r²SCAN gives cesium interstitial in amorphous La₂O₃ (charge +1, mean over cells' lowest sites) (remark: a learned potential made the glass) a q_Bader(Cs) of 0.77 e and a total magnetization of 0.0 μB.